First-principles data

crystal, symmetry, system, method, remark, surface energy per unit area [J/m²]
FeAsSe, P21/c, "(100) surface, 10.7 Å film", HISS, doubtful: it includes the strain energy of another functional's geometry, 1.08
Sc3GeS2, Immm, "(001) surface, 16.7 Å film", PBEsol, -, 1.21
Ca2Pd2Bi, P4/mbm, "(100) surface, 11.6 Å film", r²SCAN+rVV10+SOC, -, 0.99
Li2SrAg2P2 (10-11) surface, R-3m, 11.0 Å film, r2SCAN, -, 1.12
discandium trisulfide (010) surface, Fddd, 7.7 Å film, LDA, doubtful: it includes the strain energy of another functional's geometry, 0.71
Ba4Mg3Ag, P4/mmm, "(110) surface, 8.9 Å film", HISS, doubtful: it includes the strain energy of another functional's geometry, 0.44
Ag2Te2Se (100) surface, C2/m, 10.4 Å film, vdW-DF2, doubtful: it includes the strain energy of another functional's geometry, 0.36
LiScIrSb (110) surface, F-43m, 9.0 Å film, vdW-DF3-opt2, doubtful: it includes the strain energy of another functional's geometry, 1.25
YRh2Zn4 (100) surface, P4_2/mnm, 14.7 Å film, PBEsol, -, 1.72
MgCu2Se2, R-3m, "(11-20) surface, 11.7 Å film", MACE-MPA-0 (machine-learned potential), -, 0.40
SrLaAuSTe2 (010) surface, Cmcm, 7.2 Å film, HISS+SOC, doubtful: it includes the strain energy of another functional's geometry, 0.48
FePd6Zn5 (100) surface, C2/m, 6.5 Å film, optB88-vdW, doubtful: it includes the strain energy of another functional's geometry, 1.48
K3H2F (100) surface, Immm, 5.8 Å film, HSE06, -, 0.36
caesium silver bismuth chloride (100) surface, I4/m, 15.1 Å film, r2SCAN, doubtful: it includes the strain energy of another functional's geometry, 0.25
Y3PdCu2, P4/mmm, "(110) surface, 9.7 Å film", mBEEF, doubtful: it includes the strain energy of another functional's geometry, 1.05
BaSr2Ag6 (10-10) surface, P6/mmm, 21.4 Å film, HSE06, doubtful: it includes the strain energy of another functional's geometry, 0.63
FeBi2 (101) surface, I4/mcm, 8.7 Å film, HSE06, doubtful: it includes the strain energy of another functional's geometry, 0.36
Co3Cu2, R-3m, "(10-11) surface, 8.5 Å film", r²SCAN+rVV10, doubtful: it includes the strain energy of another functional's geometry, 2.60
Pd4Te (001) surface, P-42_1c, 11.5 Å film, PBEsol, -, 1.26
Cd5STe4, Imm2, "(100) surface, 9.0 Å film", PBEsol, -, 0.27
ordered Sc0.5Ga0.5N (010) surface, Cm, 5.1 Å film, SG4, doubtful: it includes the strain energy of another functional's geometry, 1.50
Nb2Rh (101) surface, I4/mcm, 8.0 Å film, vdW-DF-C09, doubtful: it includes the strain energy of another functional's geometry, 2.90
Pb3CdS4 (100) surface, Imm2, 10.1 Å film, optB86b-vdW, doubtful: it includes the strain energy of another functional's geometry, 0.64
V9Ir (010) surface, C2/m, 8.4 Å film, SevenNet-0 (machine-learned potential), -, 2.69